Computed values

CCSD(T)//ωB97X-D3(BJ) run on cleavage of the CHF₂CH₂–H bond in gas-phase CH₃CHF₂, parent molecule: 1,1-difluoroethane (remark: not checked against measurements) finished: dissociation energy at 0 K = 4.45 eV
RPBE ΔSCF on r2SCAN+rVV10 geometries run on bare NiAl(110) surface, N atom (bonded to 2 C and Si) of intact adsorbed SiH2(NMe2)2, surface coverage 1.08 nm⁻² (remark: not checked against measurements; the hole is probably overscreened in this small cell) finished: core-level N 1s binding-energy shift (relative to N bonded to 2 C and Si in gaseous SiH2(NMe2)2, after adding the adsorbate-free surface's work function) = -0.45 eV
RPBE//rev-vdW-DF2 run on surface reaction Mo(cyclo[CCHCHCHCHCH])_ads → Mo_ads + cyclo[CCHCHCHCHCH]_ads on Mo(111) (remark: this method puts whole depositions too far uphill) finished: energy of reaction with all species adsorbed separately = 0.77 eV
r2SCAN+rVV10 run on Ir_4 cluster on monolayer MoSe₂, lowest-energy 3D or upright configuration finished: min. d(Ir–Ir), intracluster = 2.51 Å, nearest-neighbour distance to surface Se = 2.35 Å, net atomic charge summed over the cluster, Bader method = -0.18 e, Σm_Hirshfeld over the cluster atoms (spin only) = 2.6 μB, cluster/support interaction energy with the isolated cluster kept at its adsorbed geometry (positive for attraction) = 5.71 eV